{"compound": "non-crystalline In–Ga–Zn oxide with [In]:[Ga]:[Zn] = 1:3:2", "system": "Ga atom (bonded to 4 O at 1.80 to 1.93 Å), quenched, defect-free, sample ID 2", "method": "r²SCAN with semicore states", "remark": "such values missed their lab check; a learned potential made the glass", "⁷¹Ga quadrupole coupling C_Q (eQV_zz/h) [MHz]": 30.0}